We ran r²SCAN+rVV10 on hydroxylated monoclinic HfO<sub>2</sub>(-111) with 2.3 terminal and 2.3 bridging OH per nm², after adsorption of 4.6 HCl per nm² (1.31 nm² supercell) and found that its mean net atomic charge (Bader) of added Cl with 1 Hf neighbors is -0.71 e and its d(Cl-Hf), mean for added Cl bonded to 1 Hf is 2.548 Å.